Calculated properties

CaCd7O8 [P3m1] | r²SCAN | calculated E_g^dir: 0.640 eV